near-interface C interstitial in the nitrided SiO2/4H-SiC(11-20) stack, 0.9 Å into the 4H-SiC from interface 2, bonded to 1 C + 2 Si at charge +2, bonded to 4 Si at charge -2 by HSE06 (remark: one site in one model; a metastable level; the defect moves or rebonds away from this site; not converged with the cell's size; this method missed its lab check) → vertical transition level for charge -1 to -2 above the VBM of 4H-SiC 3.15 eV, structural relaxation energy after vertical charging, q = -1 to q = -2 1.19 eV, configuration-coordinate difference ΔQ between the -1 and -2 charge states 2.1 amu^½ Å